Calculations on RbK7ZnSn (space group P3m1, No. 156) with GGA-PBEsol yield a room-temperature resistivity of 11.9 micro-ohm cm. Calculations on CsCd4As2I3 (space group C2) with r²SCAN+rVV10 yield a D_calc of 5.47 g/cm^3, a decomposition energy ΔEd (compound minus competing phases) of 55 meV per atom and a cohesion energy of 2.26 eV/atom.